Calculated properties

r2SCAN+rVV10//rev-vdW-DF2 run on the reaction H2* → 2 H* on Rh(211) precovered with 2.2 (Cp) per nm², 1.78 nm² cell (remark: the same calculation in rev-vdW-DF2 missed its lab check on clean surfaces' barriers; the layer rearranges into a higher form than its reference, and a lower one may exist; it may split as it lands; the slab's lower magnetic state isn't used) finished: Ea from the adsorbed reactant = 0.02 eV
optB88-vdW//rev-vdW-DF2 run on reaction Ru(EtCp)(dmpd)* → Ru(CH3C(CH)CHC(CH2)CH3)(EtCp)* + H* on Ru(10-15) precovered with 5.9 O per nm², 1.69 nm² cell, dmpd: 2,4-dimethylpentadienyl (remark: the same calculation in rev-vdW-DF2 missed its lab check on clean surfaces' barriers; the layer rearranges into a higher form than its reference, and a lower one may exist; the search may have missed a lower arrangement of the layer) finished: Ea from the adsorbed reactant = 0.55 eV, ETS − E(gas-phase reactant) = -2.81 eV, transition-state destabilization relative to the clean surface, both energies referenced to the gas (positive = less stable) = 0.98 eV
RPBE//rev-vdW-DF2 run on elementary step OCHCC(O)O* + * → CHCC(O)O* + O* on Ir(100) (remark: the barrier may be too low, as DFT didn't follow the whole path) finished: Ea from the adsorbed reactant = 1.05 eV
r2SCAN+rVV10//rev-vdW-DF2 run on the reaction Mo((CH3)3CN)2(N(CH3)2)2* → Mo((CH3)3CN)2(N(CH3)2)* + N(CH3)2* on Mo(110) precovered with 24.0 B per nm², 1.75 nm² cell (remark: the same calculation in rev-vdW-DF2 missed its lab check on clean surfaces' barriers; the search may have missed a lower arrangement of the layer) finished: Ea from the adsorbed reactant = 0.35 eV, ETS − E(gas-phase reactant) = -4.03 eV, transition-state destabilization relative to the clean surface, both energies referenced to the gas (positive = less stable) = 0.51 eV